Computed values

| Compound | Functional | Result |
|---|---|---|
| ZIF-type Cd MOF with linker position 2 occupied by F and both 4 and 5 by Cl | The DFT code (rVV10) | static dielectric constant (k value) 2.26; density 1.39 g/cc; largest cavity diameter (LCD) 9.68 angstrom |
| SiGeO₄ in the Theta-1 (TON) structure with 12 CF₂ groups at bridging sites | PBE perturbation theory for the electronic part and Born charges, with r2SCAN-D4 force constants | static dielectric constant (k value) 4.24 |
| ZIF-type Be MOF with linker position 2 occupied by Cl and both 4 and 5 by F | PBE-D4 | static dielectric constant (k value) 2.26; density 1.47 g/cc; largest cavity diameter (LCD) 8.76 angstrom |
| TON-type SiO2 with 11 CF2 bridges | PBE perturbation theory for the electronic part and Born charges, with r2SCAN-D4 force constants | static dielectric constant (k value) 3.84 |
| ZIF(Mg) functionalized with CN at ligand site 2 and having H at sites 4 and 5 | The DFT code (rVV10) | static dielectric constant (k value) 3.06; density 0.817 g/cc; largest cavity diameter (LCD) 10.3 angstrom |
| Mg ZIF with F at position 2 and F at 4 and 5 | PBE-D4 | static dielectric constant (k value) 1.87; density 1.03 g/cc; largest cavity diameter (LCD) 10.5 angstrom |
| Zn ZIF with H at position 2 and Br at 4 and 5 | PBE perturbation theory with r2SCAN-D4 force constants | static dielectric constant (k value) 2.49 |
| Cd-ZIF (2-F, 4-F, 5-F) | PBE perturbation theory with r2SCAN-D4 force constants | static dielectric constant (k value) 1.96 |